Simulation summary

crystal & space group & method & wavelength (dip in reflectance) [nm] & reflectance (dip in reflectance) [%] \\
\hline
rhombohedral Sc3ZrAu4 & R-3m, No. 166 & r²SCAN & 490 & 27 \\
orthorhombic Li6Sr3Pb5 & Immm, No. 71 & r²SCAN & 710 & 44 \\
tetragonal Mg2TiCo5B2 & P4/mbm, No. 127 & r²SCAN & 420 & 45 \\
trigonal Ti3NbSn2C2 & P3m1, No. 156 & r²SCAN & 610 & 44 \\
tetragonal La2Pt4In3Si & P-4m2, No. 115 & r²SCAN & 400 & 37 \\
tetragonal Ca2Au7Sn & P-4m2, No. 115 & r²SCAN & 420 & 40 \\
trigonal CaAu2Zn2In & P-3m1, No. 164 & r²SCAN & 410 & 62 \\
tetragonal Sc2AgAl2 & P4/mbm, No. 127 & r²SCAN & 650 & 48 \\
tetragonal CaLa2In & P4/mmm, No. 123 & r²SCAN & 610 & 55 \\
orthorhombic La2NiN3 & Immm, No. 71 & r²SCAN & 390 & 24 \\
ErPdIn & P-62m & r²SCAN & 560 & 46 \\
monoclinic Ca4PtN & C2/c, No. 15 & r²SCAN & 450 & 25 \\